Simulation summary

We ran HSE06@PBE on a sheet of PbO (+2% biaxial strain in its plane) and found that its IP is 5.32 eV. When trigonal Pb2CdSeTe2 (P3m1) is calculated with r2SCAN (remark: without LO-TO splitting), the maximum zone-center phonon frequency (no LO-TO splitting) is 145 1/cm. When monoclinic Ga4Sb3Bi (Cc) is calculated with vdW-DF2, the cell volume per atom is 34.8 Å³ per atom. When tetragonal HgInGaTe4 (mercury indium gallium telluride) (I-4) is calculated with HSE06@PBE, the calculated minimum direct band gap is 1.177 eV.